Calculated properties

Y2AsP (P4/mmm) / LDA / enthalpy of mixing ΔH_mix from the Fm-3m end members YAs and YP 9.336 meV atom⁻¹